Computed values

GeSb4S7 (P21/m), S vacancy, site 2e at 0.54 0.25 0.32
functional: HSE06
remark: further charges may be stable
transition level above valence band (+2/-2): 1.07 eV
transition level below conduction band (+2/-2): 0.56 eV

monoclinic K2RuCl6 (100) surface (#12), outermost layer Cl, subsurface K
functional: r²SCAN+rVV10
surface energy: 0.2 J/m²

Hf3Al3C5 (P63/mmc)
functional: r2SCAN
energy of formation: -0.7 eV per atom

YCuO3 (Pnma), (100) surface, ending in 2 O over Y
functional: r2SCAN
tensile surface stress averaged over directions: -0.4 N/m

orthorhombic CaB4S7 (#31), S_i center, in the growth that favours it most
functional: r²SCAN with HSE06 band edges
formation energy with Fermi level at valence band top (charge +2): 1.08 eV
formation energy with Fermi level at valence band top (charge +1): 1.76 eV
formation energy with Fermi level at valence band top (charge 0): 2.93 eV
formation energy with Fermi level at valence band top (charge -1): 6.76 eV
formation energy with Fermi level at valence band top (charge -2): 10.14 eV

orthorhombic Mg3(BO3)2 (#58), Ge_B center
functional: r²SCAN with HSE06 band edges
transition level above valence band (+1/-1): 4.71 eV
transition level below conduction band (+1/-1): 2.56 eV

2H-MoS2, V_Mo-Se_S associate
functional: HSE06
remark: shallow levels aren't counted
highest stable charge: 0 e

hexagonal La2O3 (P-3m1), Si on La's site next to Zr on La's site
functional: PBE0
remark: the host may rearrange around Si_La–Zr_La(0); the host may rearrange around Si_La–Zr_La(-2)
transition level above valence band (0/-2): 5.16 eV